atomic F adsorbed on α-cristobalite SiO2(101) with 4.9 Si-H per nm², coverage 0.61 per nm², reacted: on 1 Si, H came loose from the slab, and in the surface 1 Si-H bond opened; HSE06-D3//r2SCAN+rVV10 (remark: not checked against measurements; other products may be lower); reactive adsorption energy relative to the gas-phase molecule (negative = exothermic) -2.80 eV
the gas-phase dissociative electron attachment e⁻ + EtOH → CH3CHOH⁻ + H, parent molecule: ethanol; CCSD(T)//ωB97X-D3(BJ) (remark: not checked against measurements); minimum energy thermochemically required for the reaction at 0 K 4.27 eV
gas-phase dissociative electron attachment e⁻ + InBr3(NCMe) → InBr2(NCMe) + Br⁻, NCMe: acetonitrile; r2SCAN-D4//ωB97X-D3(BJ) (remark: not checked against measurements); minimum energy thermochemically required for the reaction at 0 K 0.05 eV
gas-phase oxidative addition Rh(MeCp) + HCl → RhH(MeCp)Cl; PBE0-D3(BJ)//ωB97X-D3(BJ) (remark: the same calculation in ωB97M-V missed its lab check on transition metals' reaction enthalpies); H(products) − H(reactants) at 298 K -199.8 kJ mol⁻¹
NH2CH2CH2NH adsorbed on Al/Ni-terminated NiAl(110); rev-vdW-DF2; net adsorbate charge (Bader partitioning of the electron density) -0.75 e; ΔWF on adsorption, 0.94 nm² per adsorbate -1.41 eV; highest-frequency harmonic mode of the adsorbate 3350 cm-1
a 6-atom Al cluster on monolayer h-BN, unreacted with the surface; r2SCAN+rVV10 (remark: this method missed its lab check); energy of the heaped or upright form less the flat-lying form -0.77 eV
the gas-phase ion-pair formation e⁻ + SiF3(OH) → SiF3⁺ + OH⁻ + e⁻; PBE0-D3(BJ)//ωB97X-D3(BJ) (remark: not checked against measurements); minimum energy thermochemically required for the reaction at 0 K 13.36 eV
monoclinic P21/c Hf$_{0.5}$Zr$_{0.5}$O$_{2}$ with 6.25% cation-site La doping and 1.56% of O sites vacant for charge compensation, epitaxially strained to the (001) plane of the polar phase at -2% biaxial strain, in its own lowest-energy orientation, single Hf$_{15}$Zr$_{15}$La$_{2}$O$_{63}$ SQS; r2SCAN+rVV10; Bader charge of La (average) 2.12 e; Bader charge of Hf (average) 2.71 e; Bader charge of Zr (average) 2.67 e; Bader charge of O (average) -1.35 e
gas-phase electron-impact dissociative ionization e + ReO$_{3}$(OH) → ReO$_{3}$⁺ + OH + 2e; PBE0-D3(BJ)//ωB97X-D3(BJ) (remark: not checked against measurements); minimum energy thermochemically required for the reaction at 0 K 15.16 eV
gaseous SnF2Br, name: bromodifluorotin; ωB97M-V//ωB97X-D3(BJ); Sn 5s AO contribution to the ionized MO (vertical ionization) 33 %; Br 4p AO contribution to the ionized MO (vertical ionization) 24 %; Sn 5p AO contribution to the ionized MO (vertical ionization) 22 %; F 2p AO contribution to the ionized MO (vertical ionization) 16 %; fraction of the orbital vacated by vertical ionization not spanned by the occupied free-atom shells 4 %; RMS radius of the orbital vacated by vertical ionization 2.0 Å
a-Al$_{2}$O$_{3}$ (7.2 OH/nm²), reaction O-H* + AlMe2(OiPr) → O-AlMe2* + iPrOH (AlMe2(OiPr) = isopropoxodimethylaluminium) at a full inhibitor layer of (dimethylamino)trimethylsilane (bound by SiMe3(NMe2) + H* → SiC3H9* + C2H7N; 2.7 per nm²), less one molecule per cell,, at a gas pressure of 10 Pa, in a 1.11 nm² simulation cell; transition-state theory on ωB97M-V//r2SCAN+rVV10 (remark: not checked against measurements; one patch of a glass that a learned potential made; the slab has a lower form; with estimated vibrations); E$_{A}$ (Arrhenius) for volatile product desorption at 250 °C 0.66 eV; common logarithm of k$_{des}$ in s⁻¹ for the volatile product at 250 °C 11.7; lg of the reactive collision probability at the surface at 250 °C 0.0
interstitial O in amorphous In-Ga-Zn oxide (In:Ga:Zn = 4:2:3), at a site where it rests at charge 0 as a peroxide ion, with O bonded to Ga at 1.96 Å, Zn at 2.07 Å, and O bonded to Zn at 2.19 Å, In at 2.29 Å, In at 2.37 Å, Fermi level at the conduction band minimum, against ½O2; DD-PBE0 (remark: a learned potential made the glass; not checked against measurements, and a related check on crystals missed; a single hole may be bound too weakly; one site in one model); defect formation energy E^f[X^q] for q = -1 0.69 eV